Task: estimate the LAK result for CsAuSe (space group Cmcm).
Answer: energy of formation -1.00 eV/atom

Q: What does r2SCAN give for HfNiGa (space group I4mm)?
A: The energy of formation is -0.41 eV/atom.